Calculations on a (001) slab of MoW8Nb2 (C2/m, no. 12) (13.7 Å thick) with HSE06 hybrid DFT (remark: doubtful: it includes the strain energy of another functional's geometry) yield a γ_surf of 3.96 J/m^2.

Calculations on a (110) slab of AgNiSc2 (P4/mmm, no. 123) (9.0 Å thick) with DFT-LDA (remark: doubtful: it includes the strain energy of another functional's geometry) yield a γ_surf of 1.39 J/m^2.

With HSE06 hybrid DFT, we obtain for a (10-10) slab of Al3CoTa2 (P63/mmc, no. 194) (8.8 Å thick) (remark: doubtful: it includes the strain energy of another functional's geometry) a γ_surf of 2.20 J/m^2.

Calculations on a (110) slab of CuPt2Co (P4/mmm, no. 123) (5.7 Å thick) with r2SCAN meta-GGA yield a γ_surf of 2.11 J/m^2.

With PET-OMAD-S (machine-learned potential), we obtain for a (110) slab of AlYC (Cmcm, no. 63) (6.5 Å thick) a γ_surf of 1.95 J/m^2.

Calculations on a (11-20) slab of PdBaSbO6 (P312, no. 149) (7.9 Å thick) with HSE06 hybrid DFT (remark: doubtful: it includes the strain energy of another functional's geometry) yield a γ_surf of 0.98 J/m^2.

Calculations on a (100) slab of Al5Pd2Zr (I4/mmm, no. 139) (8.2 Å thick) with r2SCAN+D3(BJ)-ATM yield a γ_surf of 1.93 J/m^2.

With PET-OMat-S (machine-learned potential), we obtain for the (001) surface of Nb6Mn5Ru (Immm) (12.9 Å film) a γ_surf of 2.44 J/m^2.